First-principles data

r2SCAN+rVV10 shifted to the HSE06 gap run on NbHSe₂ [R3m, No. 160] finished: refractive index at long wavelengths = 3.31, electronic permittivity = 10.9, refractive index at 589 nm = 3.75, birefringence at long wavelengths = 0.320, birefringence at 589 nm = 0.484, onset of direct absorption at 1 per μm = 2.60 eV
r2SCAN+rVV10 shifted to the HSE06 gap run on InRhBr6 [C2] finished: refractive index at long wavelengths = 2.19, electronic permittivity = 4.79, refractive index at 589 nm = 2.31, birefringence at long wavelengths = 0.071, birefringence at 589 nm = 0.090, Abbe number = 11